Cd4Zn2S5Te [Cm], neutral Cd vacancy (site 2 of 4), 24-atom cell, from the pure elements by SevenNet-l3i5 (machine-learned potential) → energy of formation 2.69 eV
InIr2Mg [No. 225], neutral Mg-on-In antisite, 32-atom supercell, elemental reference states by DFT (LDA) (remark: doubtful: it includes the strain energy of another functional's geometry) → energy of formation 0.07 eV
RuScSr2O6 [No. 12], neutral Sc-on-Sr antisite, 30-atom supercell, elemental reference states by r2SCAN+D3(BJ) (remark: not the ground state) → energy of formation -0.23 eV
In3Rh4Mg [No. 139], neutral In-on-Mg antisite, 32-atom supercell, elemental reference states by r2SCAN+SOC (remark: doubtful: it includes the strain energy of another functional's geometry) → energy of formation 0.45 eV
C15 Co2Yb, neutral Yb vacancy defect, Co-rich limit, 24-atom supercell by DFT-r2SCAN (remark: doubtful: it includes the strain energy of another functional's geometry) → energy of formation 1.75 eV
α-cristobalite germanium dioxide [No. 92], neutral Ge vacancy defect, O-rich limit, 24-atom supercell by revTPSS (remark: doubtful: it includes the strain energy of another functional's geometry) → energy of formation 6.18 eV
ZrBa2S2Te2 [No. 139], neutral He interstitial, 35-atom supercell, elemental reference states by DFT-r2SCAN → energy of formation 0.58 eV
Nb14WZn [P4/mmm], neutral Nb vacancy (site 3 of 5), 32-atom cell, from the pure elements by DFT-r2SCAN → energy of formation 2.22 eV